Compound	Space group	System	Functional	Remark	Result
gaseous IrCp(PF3)	-	name: (cyclopentadienyl)(trifluorophosphine)iridium	binary-encounter-Bethe (BEB) theory on G0W0 levels//ωB97X-D3(BJ)	not checked against measurements; a ground state's spin is unsure	σ_max (total electron-impact ionization) 25.0 Å²; E(σ_max) for electron-impact ionization 79 eV
hydroxylated alpha-phase Al2O3 (0001) with 15.3 × 10¹⁴ bridging OH groups per cm²	-	O atom (in C4H10AlO4; bonded to C and Al; accepting 2 H bonds from O) of the adsorbed product of the step O-AlMe(OiPr)* + O3 → O-AlMe(OCMe2-OOOH)* (earlier: AlMe2(OiPr) monomer binds at O-H and loses Me as CH4), surface concentration Γ = 0.73 nm⁻²	r2SCAN ΔSCF on r2SCAN+rVV10 geometries	not checked against measurements; the product may have lower forms	O 1s XPS chemical shift vs. the O atom bonded to C and Al in gas-phase dimethylaluminium isopropoxide (DMAI) -1.50 eV; initial-state part of the O 1s shift (relative to O bonded to C and Al in gaseous AlMe2(OiPr)) -0.63 eV; final-state (screening) part of the O 1s shift (relative to O bonded to C and Al in gaseous AlMe2(OiPr)) -0.87 eV
a-Si:H with 10 at.% H (H12Si108 model)	-	reaction Si-Si + HBr → Si-Br + H-Si of one molecule with one Si-Si bond, at one 2.43 Å bond picked for a low product, with the attacked Si bonded to 4 Si, and the leaving Si to 4 Si at angles of 62°, 91° and 119° to the bond, before the molecule comes	r2SCAN+rVV10	a learned potential made the glass	q_Bader(attacked Si) -0.12 e; Bader charge on the leaving Si atom -0.11 e
InGaZnO4 (amorphous, surface OH: 6.9 nm⁻²)	-	band of the antisymmetric C-H stretch of CH3 bonded to C (4 modes per cell) at the reacting site after the step O-AlMe(OiPr)* + H2O → O-Al(OH)(OiPr)* + CH4 (earlier: AlMe2(OiPr) monomer binds at O-H and loses Me as CH4), computational cell 1.2 nm² in area	r2SCAN+rVV10	not checked against measurements; one small patch, and a learned potential made the glass; the product may have lower forms	IR intensity per cell with the field normal to the surface 13 km/mol
wurtzite gallium mononitride	-	Mg-Zn pair (Mg(Ga)–Zn(Ga)), spin magnetic moments of 2 and 1 μB in charge states 0 and -1, respectively	DD-r2SCAN	-	ΔQ (0/-1) 0.70 amu^½ Å; maximum displacement of any atom between the q = 0 and q = -1 geometries 0.04 Å
vapor-phase ligand metathesis of MoOF4 with SiCl4 giving MoOClF3 and SiCl3F	-	-	ωB97M-V//ωB97X-D3(BJ)	not checked against measurements	ΔHr(T = 298 K) -29.8 kJ mol⁻¹; reaction free energy ΔG at 100 °C and 1 bar -38.3 kJ mol⁻¹; reaction free energy ΔG at 200 °C and 1 bar -40.5 kJ mol⁻¹; reaction free energy ΔG at 300 °C and 1 bar -42.7 kJ mol⁻¹; reaction free energy ΔG at 400 °C and 1 bar -45.0 kJ mol⁻¹
amorphous phase of In-Ga-Zn-O with 1:3:2 cation stoichiometry	-	Ga atom (with a share of the trapped electrons; neighbours O at 1.82, 1.86 and 2.05 Å; nearest metal In at 2.57 Å; 2.34 Å from the defect) at interstitial H (charge -1; as a hydroxyl; nearest metals Ga at 2.3 Å, Zn at 2.4 Å, Zn at 2.7 Å, In at 2.8 Å and Ga at 2.8 Å)	DFT (r2SCAN)	such values missed their lab check; a learned potential made the glass; metals trap two of the electrons, and in HSE06 such forms are almost never as stable as charge +1; includes a lasting rearrangement of the glass	gallium-71 quadrupolar coupling C_Q 33.4 MHz; ηQ 0.47
CaAl2	Fd-3m	N-vacancy pair (N(i)–Va(Ca))	RPBE	not checked against measurements; a host atom left its site as it relaxed	formation energy above that of the most favorable N site, at the Al-rich extreme where the formation energy of a native defect falls to zero 0.64 eV; formation energy above that of the most favorable N site, at the Ca-rich extreme where the formation energy of a native defect falls to zero 2.59 eV; relative formation energy of N (most stable site = 0) at chemical potentials midway between the two limits 1.61 eV
TiN(001)–monoclinic HfO2(010)–TiN(001) sandwich structure	-	Ti atom (bonded to 1 O at 2.04 Å, 1 C at 2.07 Å and 4 N at 2.08 to 2.26 Å; bonded to the added C; in the electrode's outer plane) at C on N's site (in the electrode's outer plane) in a stack	r2SCAN ΔSCF	atoms' shifts narrowly missed their lab check; one small model of the interface; the stack has a lower, rebuilt form	Ti 2p3/2 core-electron binding energy (CEBE) from the Fermi level, with one-line calibration to experiment 455.53 eV; Ti 2p CLS vs. the average BE in the defect-free electrode interior 0.43 eV
MgZnO2 (Pmc21) with W on 12.5% of the Mg sites (2.6×10²¹ cm⁻³)	-	ordered alloy, periodic array of neutral dopants, at the undoped r2SCAN lattice, no spin-orbit coupling	TASK on r2SCAN geometries	not checked against measurements; the host is distorted throughout the cell; one dopant per cell can't show mixed charge states	free carriers per dopant in the host bands 0.00
Mo(CH2CHCH2)4* + H* → Mo(CH2CHCH2)3* + CH3CHCH2* on Mo(110) (11.4 H/nm² precoverage)	-	slab area 1.75 × 10⁻¹⁴ cm² per cell	rev-vdW-DF2	this method missed its lab check on clean surfaces' barriers; the barrier may be too high, as the path starts above the reactants' lowest state; an earlier saddle may be higher	activation barrier from reactants adsorbed at infinite separation 2.23 eV
a-GaZnO (Ga:Zn = 5:1)	-	O atom (bonded to 4 Ga at 1.88 to 2.21 Å), defect-free, melt-quenched sample 5	HSE06 on r2SCAN geometries	such values missed their lab check; a learned potential made the glass	electric quadrupole coupling constant C_Q of the O-17 nucleus 2.89 MHz
amorphous In2O3	-	O atom (neighbours In at 2.16 Å (which has 6 O), In at 2.17 Å (6 O), In at 2.29 Å (6 O), In at 2.32 Å (6 O), In at 2.53 Å (6 O)), defect-free, quenched sample 5, 1 eV broadening, energy scale calibrated to ZnO's measured peak	LAK with a full core hole on r2SCAN geometries	not checked against measurements; a learned potential made the glass	oxygen K-edge photoabsorption cross section at peak 1 of 2 1.10 Mb; O K-edge XANES peak height (absolute cross section, 2nd of 2 peaks) 0.88 Mb
complexation reaction [Hg(H2O)6]²⁺ + Br⁻ → [HgBr(H2O)4]⁺ + 2 H2O in water	-	-	ωB97M-V/C-PCM//B3LYP-D4 with no outer waters	the same calculation in ωB97M-V/SMD missed its lab check	log K for binding at 25 °C 16.4
cluster of 3 Mo atoms on adsorbate-free Si(100) in the p(2×2) buckled-dimer reconstruction	-	best structure from the search, no reaction with the substrate	r2SCAN+rVV10	this method missed its lab check; may include a change of the surface itself; an atom lies within the surface; the intact adatom is only metastable; rests on an intact structure that is metastable against reacting with the surface	per-atom dissociation energy of the supported cluster into isolated adatoms 0.42 eV; energy to remove one atom from the cluster as an isolated adatom 0.33 eV
an As vacancy near the interface of Al2O3 on As-terminated In0.5Ga0.5As(001)	-	6.8 Å into the In0.5Ga0.5As from interface 1, the upper As-terminated (001) face of In0.5Ga0.5As against Al2O3, at a site bonded to 2 Ga + 2 In	DFT (r2SCAN)	one site in one model; shallow levels aren't counted	sole stable charge state within the In0.5Ga0.5As band gap 1 e
a-InGaO (In:Ga = 1:5)	-	Ga atom (bonded to 4 O at 1.85 to 1.91 Å), defect-free, melt-quenched sample 8	DFT (r2SCAN)	such values missed their lab check; a learned potential made the glass	gallium-71 quadrupolar coupling C_Q 20.3 MHz; ηQ 0.53
a-InGaO (In:Ga = 1:1)	-	O atom (bonded to 1 In and 2 Ga; 3.73 Å from the defect) at an O vacancy (charge 0; the missing O was bonded to 1 In and 2 Ga; nearest metals In at 1.5 Å, Ga at 1.8 Å, Ga at 2.5 Å, Ga at 3.0 Å and Ga at 3.6 Å)	DFT (r2SCAN)	not checked against measurements; a learned potential made the glass; with the core hole its sign may differ	O 1s BE shift (initial state only) vs. mean O BE of the defect-free film 0.28 eV; change in the atom's initial-state O 1s binding energy on introducing the defect 0.04 eV
the reaction H2O* + O* → 2 OH* on Ru/Si-terminated CsCl-type RuSi(110) precovered with 14.4 Si per nm²	-	0.97 nm² cell	harmonic transition-state theory on optB88-vdW//rev-vdW-DF2	the same calculation in rev-vdW-DF2 missed its lab check on clean surfaces' barriers; the surface itself rearranges; an adsorbed state may be short-lived	log10 of the site-normalized backward rate constant in s⁻¹ at unit coverages, 300 °C 7.4
B-O bond-breaking reaction of water with the borosilicate glass model B(OH)2-OSi(OH)3 in aqueous solution	-	6 additional explicit water molecules, pure water, associative mechanism	LC-ωPBE-D3(BJ)/SMD//B3LYP-D4	this method missed its lab check	ΔG of the product complex vs. separated reactants (25 °C) 11.2 kJ mol⁻¹
Ir	Fm-3m	randomly placed Br atoms on Ir sites, 5.8 per 100 lattice sites	LDA on PBEsol geometries	-	N(EF) 0.93 states/(eV atom)
non-polar orthorhombic (Pbcn) HfO2 with La on 6.25% of the cation sites and compensating vacancies on 1.56% of the O sites	-	clamped to the polar phase's (111) plane at +1% biaxial strain, in its own lowest orientation, one quasi-random Hf30La2O63 cell	DFT (PBEsol)	not checked against measurements	relative energy with respect to the ferroelectric Pca2_1 film 58.4 meV per formula unit
vacancy-compensated Nd-doped Pca2₁ HfO2, Nd on 6.25% of cation sites and vacancies on 1.56% of O sites	-	(001) film, 0% biaxial strain, Hf30Nd2O63 SQS cell, single domain, axis 1 = long axis, axis 3 ∥ P (fluorite reference)	DFT (PBEsol)	not checked against measurements	piezoelectric coefficient e33 -1.41 C m⁻²; piezoelectric coefficient e31 -1.47 C m⁻²; piezoelectric coefficient e32 -1.43 C m⁻²; piezoelectric coefficient e15 -0.24 C m⁻²; piezoelectric coefficient e24 0.64 C m⁻²
thermal ALD of NiSi on Ni/Si-terminated NiSi(010) (axes b < a < c) from Ni(tmeda)Cl2, then SiH3N(CH3)2	-	doses: 10 Pa for 2 s then 100 Pa for 10 s, with 5 s purges, tmeda: tetramethylethylenediamine	a mean-field microkinetic model on rev-vdW-DF2 (worse than guessing on published processes)	this model missed its lab check; growth from the precursor alone may be false; the model has no sink for the precursor's carbon, so any that stays limits growth; some by-products' volatility is assumed; saturation is unsure, as dense layers rebuild the surface; self-limited growth, off the film's composition, with solid C favoured; the amount may depend on the film's assumed reach	net areal density of Ni atoms added per cycle at 400 °C 26 atoms/nm²; net areal density of Si atoms added per cycle at 400 °C 52 atoms/nm²
Al(CH3)2F* dissociation into Al(CH3)F* and CH3* on the Al/Ru-terminated RuAl(110) surface	-	-	rev-vdW-DF2	-	r(Al···C) of the scissile bond in the transition structure 2.32 Å; magnitude of the imaginary frequency at the transition state in the rigid-slab approximation 60 cm⁻¹; q_ads(TS), net Bader charge 0.04 e; zero-point energy correction to the forward activation energy -0.01 eV
ClF3 on free-standing single-layer h-BN	-	molecular adsorption, coverage 0.74 nm⁻²	r2SCAN+rVV10	-	net Bader charge of the adsorbate -0.14 e; shift in the local vacuum level above the surface upon adsorption 0.48 eV
Σ5 (210)[001] symmetric tilt boundary in fcc Cu containing interstitial B	-	1 B per 0.14 nm² of GB, tension ⊥ GB, 0 K, fixed lateral cell, 30-site bicrystal, min. lateral size 3.6 Å, GB–GB distance 12 Å	DFT (PBEsol)	not checked against measurements; too small to tell from the scatter between runs	theoretical tensile strength change compared with the solute-free boundary 6.0 %
OH⁻-induced splitting of SiH2(GeH3)-GeH3 (SiGe model cluster) at its Si–Ge bond under aqueous conditions	-	plus 2 explicit H2O, etchant conc. 1 M, proceeding associatively	ωB97M-V/SMD//B3LYP-D4	this method missed its lab check	ΔG of the product complex vs. separated reactants (25 °C) -64.2 kJ mol⁻¹
W-on-Ga substitutional defect near the amorphous Al2O3/amorphous InGaZnO4 heterointerface	-	0.6 Å into the amorphous InGaZnO4 from interface 2, at a site bonded to 5 O, Fermi level at the VBM of amorphous InGaZnO4, against bcc W and α-Ga	hybrid DFT (HSE06)	one site in one model; an unsure charge correction; a hybrid's energy for a metal is a doubtful reference; not checked against measurements	formation energy of the +2 charge state -5.07 eV
the reactant complex of the gas-phase protolysis WO2Cl2 + CH3SH → WO2(CH3S)Cl + HCl	-	singlet	ωB97X-D3(BJ)	-	H–Cl distance (bond formed in the reaction) 3.11 Å; H-Cl MBO (bond formed on reaction) 0.00
vapor-phase ligand metathesis of IrH3F3 with BH3 giving IrH4F2 and BH2F	-	-	r2SCAN-D4//ωB97X-D3(BJ)	not checked against measurements; a species has a lower, rearranged form; strong spin-orbit coupling is left out; a species is a high-lying quartet, not what would really form	ΔHr(T = 298 K) -141.5 kJ mol⁻¹
CH* on Si-terminated NbSi2(10-12) precovered with 3.9 Si*/nm²	-	slab area 1.53 × 10⁻¹⁴ cm² per cell	rev-vdW-DF2	this method missed its lab check on clean surfaces; the surface itself rearranges; an adsorbed state may be short-lived; the search may have missed a lower arrangement of the layer	formation energy referenced to gas-phase CH4 and H2 0.87 eV; ΔE_ads relative to the clean surface (positive = weaker adsorption) 0.14 eV